DFT results

1. TaAu₂Cu in #99, (110)-oriented surface, film 8.1 angstroms in thickness: MS-PBEl (remark: doubtful: it includes the strain energy of another functional's geometry) surface energy per unit area 1.66 J/m²
2. BaPd₂Ge in #194, (112̄0)-oriented surface, film 8.8 angstroms in thickness: PET-OMat-S (machine-learned potential) surface energy per unit area 0.70 J/m²
3. CuInSn in #166, (112̄0)-oriented surface, film 8.9 angstroms in thickness: r2SCAN+SOC (remark: doubtful: it includes the strain energy of another functional's geometry) surface energy per unit area 0.62 J/m²
4. Hf₅Ru₄Co in #123, (101)-oriented surface, film 9.4 angstroms in thickness: HSE06 (remark: doubtful: it includes the strain energy of another functional's geometry) surface energy per unit area 2.76 J/m²
5. ordered Na₀.₅Li₀.₅O in #194, (112̄0)-oriented surface, film 6.6 angstroms in thickness: HSE06 surface energy per unit area 0.73 J/m²
6. Ta₂CoAl₃ in #194, (101̄0)-oriented surface, film 8.8 angstroms in thickness: EAM (force field) surface energy per unit area 1.42 J/m²
7. FeCoPdNi in #99, (110)-oriented surface, film 7.2 angstroms in thickness: r2SCAN (remark: doubtful: it includes the strain energy of another functional's geometry) surface energy per unit area 1.94 J/m²
8. Sc₂Cu₂Sn in #127, (101)-oriented surface, film 4.7 angstroms in thickness: HSE12s (remark: doubtful: it includes the strain energy of another functional's geometry) surface energy per unit area 1.46 J/m²
9. Au₃Cu₂Zn₃ in #189, (101̄0)-oriented surface, film 6.0 angstroms in thickness: r2SCAN surface energy per unit area 1.09 J/m²
10. BaSn₂Te₃ in #2, (010)-oriented surface, film 14.0 angstroms in thickness: HSE12s (remark: doubtful: it includes the strain energy of another functional's geometry) surface energy per unit area 0.21 J/m²
11. Zr2PdH2 in I4/mmm, (100) surface, 4.7 Å film: PET-MAD-S 1.6 (machine-learned potential) surface energy per unit area 1.84 J/m²
12. Pt₅Zn₄Ga in #123, (101)-oriented surface, film 5.6 angstroms in thickness: r2SCAN (remark: doubtful: it includes the strain energy of another functional's geometry) surface energy per unit area 1.54 J/m²